DFT results

(100)-oriented TaNb2C3 surface (No. 129), slab thickness = 9.4 Å / r²SCAN / mean distance to the nearest neighbour: 2.163 Å / distance between the film's outermost nuclei: 7.945 Å / shortest distance between two atoms: 2.088 Å
(110)-oriented HfZr5Ru4 surface (No. 123), slab thickness = 4.6 Å / r²SCAN / mean distance to the nearest neighbour: 2.635 Å / distance between the film's outermost nuclei: 2.309 Å / shortest distance between two atoms: 2.559 Å